Computed values

DFT-r2SCAN predicts that Hf2GaN (P63/mmc) has a compression modulus of 172 GPa.
DFT-r2SCAN predicts that La3MnN5 (I4/mcm) has a compression modulus of 137 GPa.
DFT-r2SCAN predicts that A-lanthanum oxide has a compression modulus of 122 GPa. As measured, it has a bulk modulus of 113 GPa (A-type hexagonal).
DFT-r2SCAN gives Ca2NH (Fd-3m) a compression modulus of 59 GPa.